First-principles data

Task: estimate the r2SCAN result for ilmenite-type CuO3V (R-3).
Answer: Cu-projected mean phonon frequency 141 cm-1, V-projected mean phonon frequency 327 cm-1 and O-projected mean phonon frequency 432 cm-1

Task: estimate the r2SCAN result for La4O4S3 (Amm2).
Answer: La-projected mean phonon frequency 138 cm-1, O-projected mean phonon frequency 364 cm-1 and S-projected mean phonon frequency 204 cm-1

Q: What does r2SCAN give for MnS14Sn2Y6 (P3)?
A: The Y-projected mean phonon frequency is 133 cm-1, the Mn-projected mean phonon frequency is 146 cm-1, the Sn-projected mean phonon frequency is 148 cm-1 and the S-projected mean phonon frequency is 235 cm-1.

Task: estimate the r2SCAN result for Ga4NiY (Cmcm).
Answer: Y-projected mean phonon frequency 136 cm-1, Ni-projected mean phonon frequency 195 cm-1 and Ga-projected mean phonon frequency 143 cm-1